Simulation summary

At the r2SCAN on r2SCAN+rVV10 geometries level, the reaction Si-N + H2O → Si-OH + H-N of one molecule with one Si-N bond in Si2N2O with an amorphous structure (for cleavage of one 1.88 Å bond selected for a low transition-state energy, where the attacked Si has 4 N neighbors and the departing N has 3 Si neighbors, with angles of 89° and 156° to the bond at that N) (remark: the same calculation in r2SCAN+rVV10 missed its lab check on reaction energies; a learned potential made the glass) shows a reaction energy ΔE referenced to the isolated molecule and the bare glass, negative if favorable of -1.18 eV.

According to LC-ωPBE-D3(BJ)/SMD//B3LYP-D4, the solution-phase reaction H2O2 + Ga(OH)2(OGaF2(H2O))(H2O) → GaF2(OOH)(H2O) + Ga(OH)3(H2O) (H2O solvent) (undissociated solutes at 1 mol L⁻¹ in pure water, no explicit solvent molecules) (remark: checked against only a few measurements) has a reaction free energy at 25 °C of 57.3 kJ/mol.

According to r2SCAN+rVV10, the reaction Ga* + 3 F* + THF(g) → Ga vacancy + GaF3(THF)(g) at a top Ga atom (originally bonded to 3 F and 2 O) on fluorinated β-Ga2O3(010), with 11.6 F per nm² (1.37 nm² cell) (remark: not checked against measurements; the surface is metastable, as it has a lower form) has an overall reaction energy per atom removed of 3.44 eV.

At the rev-vdW-DF2//r2SCAN+rVV10 level, SiH2(NHtBu)2 adsorbed on chlorinated monoclinic HfO2(-111), with 2.3 terminal Cl and 6.9 bridging Cl per nm² (molecularly adsorbed at 0.76 per nm²) (remark: not checked against measurements) shows an electronic adsorption energy ΔE_ads, exothermic negative of -0.62 eV.

At the r2SCAN+rVV10 level, (cyclopentadienyl)tris(dimethylamido)hafnium adsorbed on a full inhibitor layer of benzenethiol (bound by PhSH → C6H5S* + ½ H2; 5.4 per nm²) on clean Cu(111) (1.48 nm² of surface per supercell) (remark: not checked against measurements) shows an adsorption energy for molecular (undissociated) adsorption, negative if favorable of -0.65 eV.

According to HSE06 on r2SCAN+rVV10 geometries, an Gd_Hf–V_O pair at the 180° domain wall lying in the (010) plane of the polar o-phase (Pca2₁) of HfO2 (Pbca-type wall reversing the tetragonal pattern but keeping polar-layer registry, q = +1 complex involving a 3-coordinate O site, at (0, 0, 0) and (0.25, -0.25, 0.25) in the paraelectric parent cell, one per 53 Å² of wall, switching path with O going through the cation plane) (remark: not checked against measurements; uncorrected for its images' field, which can attract the wall) has an energy barrier for the domain wall to step through the defect in the easier direction of 1.042 eV, an energy barrier for the DW to step through the point defect, hard direction of motion of 1.151 eV, a ΔE_barrier for the DW to pass the defect, overall, easier direction of 1.113 eV and an overall migration barrier of the domain wall past the defect in the harder direction of 1.151 eV.

At the r²SCAN level, an O atom (neighbours Ga at 1.83 Å (which has 5 O), Zn at 1.94 Å (4 O), Zn at 2.04 Å (5 O); 2.35 Å from the defect) at an O vacancy holding two H (charge +1; as two H on metals; the missing O was bonded to 3 Ga and 1 Zn; nearest metals Ga at 1.8 Å, Ga at 2.0 Å, Ga at 2.4 Å, Zn at 2.5 Å and Ga at 3.5 Å) in amorphous In-Ga-Zn-O (In:Ga:Zn = 1:4:1) (remark: a learned potential made the glass; the structure isn't a minimum in HSE06; this form is never the stable one in HSE06) shows a Ns↑ − Ns↓ in the atom's PAW sphere of 0.004 electrons and a spin-up minus spin-down p occupancy of the atom's PAW sphere of 0.063 electrons.

At the r²SCAN level, a Zn atom (bonded to 4 O; 3.20 Å from the defect) at interstitial H (charge -1; as a hydroxyl; nearest metals Zn at 2.2 Å, In at 2.4 Å, In at 2.6 Å, Ga at 2.7 Å and Zn at 3.2 Å) in amorphous In-Ga-Zn oxide (In:Ga:Zn = 4:1:1) (remark: such values missed their lab check; a learned potential made the glass; the structure isn't a minimum in HSE06; metals trap two of the electrons, and in HSE06 such forms are almost never as stable as charge +1; includes a lasting rearrangement of the glass) shows an electric quadrupole interaction constant C_Q(⁶⁷Zn) of 26.6 MHz and an electric-field-gradient (EFG) asymmetry η of 0.43.